HfZr₂Ni₃ (P4/mmm) by PBEsol => volume 15.8 Å3/atom
Ge₂BiSbTe₅ (Cm) by MACE-MPA-0 (machine-learned potential) => volume 33.0 Å3/atom